Computed values

monoclinic zirconia (P2₁/c), Si–Nb complex (Si_Zr–Nb_Zr), charge +1, atom: O with 1 Si at 1.69 Å and 3 Zr at 2.41 to 2.84 Å, 1.7 Å from the defect
functional: DFT (r2SCAN)
Bader charge of O (ground state): -1.52 e
change in the Bader charge of O (from the perfect crystal): -0.16 e

hydroxylated m-HfO₂(1̄11) with terminal and bridging OH coverages of 2.3 and 2.3 nm⁻², surface O atom (bonded to 3 Hf, and to Zr of the adsorbate; 1.5 Å below the adsorbate-free surface's top heavy atom) beside the adsorbed product of the step O-H* + O-Zr(NMe2)3* → (O)2Zr(NMe2)2* + HNMe2 (earlier: Zr(NMe2)4 binds at O-H and loses NMe2 as HNMe2), at a coverage of 0.76/nm²
functional: r2SCAN on r2SCAN+rVV10 geometries
remark: the product may have lower forms
Bader charge of O (ground state): -1.37 e
Bader charge of O (with the core hole, counting its charge): -0.83 e